Simulation summary

β-Si₃N₄ (P6₃/m), Hᵢ center, M_tot = 1 μ_B at q = 0, M_tot = 0 μ_B at q = -1, metastable state at q = -1; DD-r2SCAN (remark: one charge is never the lowest (negative U); such values missed their lab check); ΔE_rel at q = 0, initial geometry q = -1: 2.26 eV; ΔE_rel at q = -1, initial geometry q = 0: 1.60 eV
monoclinic HfO2 (P21/c), Na on Hf's site, net spin 0 μB at charge -1 and 1 μB at charge -2; r²SCAN (remark: one charge is never the lowest (negative U); from an extrapolated curve; such values missed their lab check); ΔE_rel at q = -1, initial geometry q = -2: 2.24 eV; ΔE_rel at q = -2, initial geometry q = -1: 4.49 eV
monoclinic InGaZnO₄ (indium gallium zinc oxide) (P2/m), S_{O} center, with an ordered cation distribution, O site with local environment 1 Ga + 3 In, mean neighbour distance 2.15 Å, net spin moment 0 μB when the charge is +6 and 1 μB when it is +5, in a metastable geometry when it is +6; HSE (remark: it has rearranged away from the named sites; the same atoms are lower as another defect; one charge is never the lowest (negative U); an unsure charge correction; from an extrapolated curve; such values missed their lab check); ΔE_rel at q = +5, initial geometry q = +6: 1.77 eV; Huang–Rhys factor in charge state +5, starting from the geometry of charge state +6: 62
alpha-Al₂O₃, Br_{O} center, M_tot = 1 μ_B at q = +2, M_tot = 0 μ_B at q = +1, metastable state at q = +2; HISS (remark: one charge is never the lowest (negative U); such values missed their lab check); ΔE_rel at q = +2, initial geometry q = +1: 1.31 eV; ΔE_rel at q = +1, initial geometry q = +2: 2.44 eV
wurtzite GaN (P63mc), Au on Ga's site, net spin 1 μB at charge -1 and 0 μB at charge -2; HSE (remark: such values missed their lab check); ΔE_rel at q = -1, initial geometry q = -2: 0.49 eV; Huang–Rhys factor in charge state -1, starting from the geometry of charge state -2: 19; accepting-mode phonon energy ħΩ for charge state -1, along the -1/-2 configuration coordinate: 20 meV; ΔE_rel at q = -2, initial geometry q = -1: 0.51 eV; Huang–Rhys factor in charge state -2, starting from the geometry of charge state -1: 20; accepting-mode phonon energy ħΩ for charge state -2, along the -1/-2 configuration coordinate: 20 meV
4H-SiC, Be_{C} center, k configuration on the C sublattice, M(q = -1) = 1 μ_B, M(q = -2) = 0 μ_B; r²SCAN (remark: the same atoms are lower as another defect; such values missed their lab check); ΔE_rel at q = -1, initial geometry q = -2: 0.40 eV; Huang–Rhys factor in charge state -1, starting from the geometry of charge state -2: 6.6; accepting-mode phonon energy ħΩ for charge state -1, along the -1/-2 configuration coordinate: 53 meV; ΔE_rel at q = -2, initial geometry q = -1: 0.38 eV; Huang–Rhys factor in charge state -2, starting from the geometry of charge state -1: 6.4; accepting-mode phonon energy ħΩ for charge state -2, along the -1/-2 configuration coordinate: 51 meV
diamond cubic Si (Fd3̄m), Nᵢ center, M_tot = 1 μ_B at q = 0, M_tot = 0 μ_B at q = -1, metastable state at q = -1; r²SCAN (remark: one charge would lose its carrier to a band; such values missed their lab check); ΔE_rel at q = 0, initial geometry q = -1: 0.16 eV; Huang–Rhys factor in charge state 0, starting from the geometry of charge state -1: 8.6; accepting-mode phonon energy ħΩ for charge state 0, along the 0/-1 configuration coordinate: 19 meV; ΔE_rel at q = -1, initial geometry q = 0: 0.10 eV; Huang–Rhys factor in charge state -1, starting from the geometry of charge state 0: 6.6; accepting-mode phonon energy ħΩ for charge state -1, along the 0/-1 configuration coordinate: 15 meV
α-quartz SiO₂ (P3₂21), Agᵢ center, M_tot = 1 μ_B at q = 0, M_tot = 0 μ_B at q = -1, metastable state at q = -1; r²SCAN (remark: one charge is never the lowest (negative U); such values missed their lab check); ΔE_rel at q = 0, initial geometry q = -1: 1.28 eV; Huang–Rhys factor in charge state 0, starting from the geometry of charge state -1: 32; accepting-mode phonon energy ħΩ for charge state 0, along the 0/-1 configuration coordinate: 32 meV; ΔE_rel at q = -1, initial geometry q = 0: 1.27 eV; Huang–Rhys factor in charge state -1, starting from the geometry of charge state 0: 29; accepting-mode phonon energy ħΩ for charge state -1, along the 0/-1 configuration coordinate: 36 meV
zinc-blende Si₀.₅Ge₀.₅ (F4̄3m), Cd_{Si} center, alloy with ordered site occupancy, spin-only moment 2 μ_B at charge state 0, 1 μ_B at charge state -1; r²SCAN (remark: the spin is unsure; less sure for a partly filled level; such values missed their lab check); ΔE_rel at q = 0, initial geometry q = -1: 0.04 eV; Huang–Rhys factor in charge state 0, starting from the geometry of charge state -1: 2.0; accepting-mode phonon energy ħΩ for charge state 0, along the 0/-1 configuration coordinate: 19 meV; ΔE_rel at q = -1, initial geometry q = 0: 0.04 eV; Huang–Rhys factor in charge state -1, starting from the geometry of charge state 0: 2.0; accepting-mode phonon energy ħΩ for charge state -1, along the 0/-1 configuration coordinate: 20 meV
baddeleyite (ZrO₂), S_{O} center, O site, CN = 3 (Zr), d_avg = 2.09 Å, M = 1 μB (q = +3), 0 μB (q = +2), metastable at q = +2; DD-r2SCAN (remark: it has rearranged away from the named sites; one charge is never the lowest (negative U); such values missed their lab check); ΔE_rel at q = +3, initial geometry q = +2: 1.03 eV; Huang–Rhys factor in charge state +3, starting from the geometry of charge state +2: 25; accepting-mode phonon energy ħΩ for charge state +3, along the +3/+2 configuration coordinate: 35 meV; ΔE_rel at q = +2, initial geometry q = +3: 1.14 eV; Huang–Rhys factor in charge state +2, starting from the geometry of charge state +3: 28; accepting-mode phonon energy ħΩ for charge state +2, along the +3/+2 configuration coordinate: 36 meV
bixbyite In₂O₃ (Ia3̄), Cu_{In} center, In site, CN = 6 (O), d_avg = 2.18 Å, M = 2 μB (q = 0), 1 μB (q = -1), metastable at q = -1; DD-r2SCAN (remark: such values missed their lab check); ΔE_rel at q = 0, initial geometry q = -1: 0.97 eV; Huang–Rhys factor in charge state 0, starting from the geometry of charge state -1: 22; accepting-mode phonon energy ħΩ for charge state 0, along the 0/-1 configuration coordinate: 39 meV; ΔE_rel at q = -1, initial geometry q = 0: 1.02 eV; Huang–Rhys factor in charge state -1, starting from the geometry of charge state 0: 27; accepting-mode phonon energy ħΩ for charge state -1, along the 0/-1 configuration coordinate: 34 meV
hexagonal La₂O₃, Zn_{La} center, net magnetization 1 μB (q = -2), 0 μB (q = -3); r²SCAN (remark: one charge is never the lowest (negative U); such values missed their lab check); ΔE_rel at q = -2, initial geometry q = -3: 1.44 eV; Huang–Rhys factor in charge state -2, starting from the geometry of charge state -3: 51; accepting-mode phonon energy ħΩ for charge state -2, along the -2/-3 configuration coordinate: 25 meV; ΔE_rel at q = -3, initial geometry q = -2: 1.09 eV; Huang–Rhys factor in charge state -3, starting from the geometry of charge state -2: 47; accepting-mode phonon energy ħΩ for charge state -3, along the -2/-3 configuration coordinate: 19 meV